First-principles data

- Co (111) (Fm3̄m)/OsSb₂ (010) (Pnnm): r²SCAN+rVV10 (remark: this method failed a lab check: work of separation) ideal work of separation (W_sep) 2.41 J/m^2
- CaI₂ (0001) (P3̄m1)/BaI₂ (001) (Pnma) heterojunction: r²SCAN+rVV10 with HSE06 band edges barrier height for holes going from CaI₂ to BaI₂ -1.20 eV, barrier height for electrons going from BaI₂ to CaI₂ -0.815 eV
- AsBe₂P₃Si₂ (C2): DFT-r2SCAN D_calc 2.92 g/cc, E_compound − E_competing phases 4 meV atom⁻¹, atomisation energy per atom 4.16 eV atom⁻¹
- Mo₃Ti/a-SiO₂: DFT-r2SCAN (remark: a learned potential made the glass) effective gate work function φ_m,eff 4.01 eV, vacuum work function of the electrode cleaved from the insulator 3.75 eV, work of separation with slabs frozen at the interface geometry 2.45 J/m^2
- RbMnF₃ (111) (Pm3̄m)/MoSe₂ (0001) (P6₃/mmc): r²SCAN+rVV10 ideal work of separation (W_sep) 0.272 J/m^2, shortest interfacial contact distance 2.90 Å, dipole-induced potential shift at the interface 0.268 eV
- P42/mnm Ti2N(110) on Fm-3m Au(111), fit 2: r²SCAN+rVV10 ideal work of separation (W_sep) 4.23 J/m^2, shortest interfacial contact distance 2.67 Å, work function of Ti₂N minus that of Au -1.53 eV
- Pmmn Ag3Sn(100) on I41/a SrAu2O4(100): r²SCAN+rVV10 (remark: this method failed a lab check: work of separation) ideal work of separation (W_sep) 2.14 J/m^2
- NiSb₂ (101) (Pnnm)/GeO₂ (100) (P4₂/mnm): r²SCAN+rVV10 shortest interfacial contact distance 2.32 Å, dipole-induced potential shift at the interface -1.35 eV